Simulation summary

According to r2SCAN+rVV10, NbCl5 on clean Ge(100)-p(2×2) with buckled dimers (coverage 0.78 per nm², intact) (remark: partly dissociated, with a bond stretched by over 18%) has a shortest bond from adsorbate Nb to surface Ge of 2.75 Å, a shortest bond from adsorbate Cl to surface Ge of 2.33 Å and a largest change in Nb-Cl bond length on adsorption of 0.492 Å.